Ag5MgLa4 (space group P4/mmm, no. 123) by DFT-r2SCAN => mean Bader effective charge Q_B of La 1.28 e, mean Bader effective charge Q_B of Mg 1.43 e, mean Bader effective charge Q_B of Ag -1.31 e
RhSb (space group Pnma) by DFT-r2SCAN => elastic constant C44 67.0 GPa, elastic constant C55 87.3 GPa, elastic constant C66 87.5 GPa